Computed values

Compound & Symmetry & Theory & Remark & Magnetic moment [μB/atom] & observed \\
\hline
CsNaCo4As4 & P4/mmm & r2SCAN meta-GGA & - & 0.00 & - \\
rubidium periodate (RbIO4) & #88 & rev-vdW-DF2 & - & 0.00 & - \\
Os2HfIn & #225 & r2SCAN meta-GGA & - & 0.00 & - \\
Ag2HgSiPo4 & #82 & r2SCAN+rVV10 & - & 0.00 & - \\
Be(CN)2 & P-43m & GGA-PBE & - & 0.00 & - \\
LiNiCo3O8 & #166 & r2SCAN meta-GGA & the magnetic order is undecided & 0.00 & - \\
EuBi2 & I41/amd & r2SCAN meta-GGA & - & 0.00 & - \\
Ba2MgCl6 & #139 & r2SCAN+rVV10 & - & 0.00 & - \\
beta-manganese dioxide & #136 & r2SCAN+U+rVV10 & - & 0.00 & - \\
CaY2Be3Si3 & #189 & r2SCAN meta-GGA & - & 0.00 & - \\
Li3TlHg2Te4 & #164 & r2SCAN meta-GGA & - & 0.00 & - \\
LiCuMn3Se4 & Pccm & r2SCAN meta-GGA & - & 0.00 & - \\
CdNpF6 & P21/m & r2SCAN meta-GGA & the magnetic order is undecided & 0.00 & - \\
Ba2HgSb2 & Ibam & GGA-PBE & - & 0.00 & - \\
Sr2CoTaO6 & Fm-3m & r2SCAN+U & - & 0.00 & - \\
Cr2TeO5 & #11 & r2SCAN+U & - & 0.00 & - \\
HgMnWBr7 & #5 & r2SCAN+U+rVV10 & - & 0.50 & - \\
silver metavanadate (AgVO3) & #62 & r2SCAN+U & - & 0.00 & - \\
Ag2SrZrO4 & C2/m & GGA-PBE & - & 0.00 & - \\
FeCrO4(OH) & #2 & r2SCAN meta-GGA & - & 0.00 & - \\
Ca2MnMoO6 & R3 & r2SCAN meta-GGA & - & 0.00 & - \\
perovskite CaRhO3 & #62 & r2SCAN meta-GGA & - & 0.20 & - \\
Lu2CuSe3Br & #156 & r2SCAN+rVV10 & - & 0.00 & - \\
Tl5Te2Br & I4/mcm & GGA-PBE & - & 0.00 & - \\
K3BAs2 & #15 & r2SCAN+rVV10 & - & 0.00 & - \\
MnPtSb & #216 & r2SCAN meta-GGA & - & 1.39 & saturation moment per atom 1.32 μB (ground state) \\
Pb4Fe3O8Cl & P4/mmm & r2SCAN+U & - & 0.00 & - \\
CsAsS2 & #15 & r2SCAN meta-GGA & - & 0.00 & - \\
Li8B2N4(CN2) & #12 & r2SCAN+rVV10 & - & 0.00 & - \\
CsPb2I4Cl & I4/mcm & r2SCAN+rVV10 & - & 0.00 & - \\
KLaTcO4 & #129 & r2SCAN meta-GGA & - & 0.00 & - \\
CdTi(BO3)2 & #167 & r2SCAN meta-GGA & - & 0.00 & - \\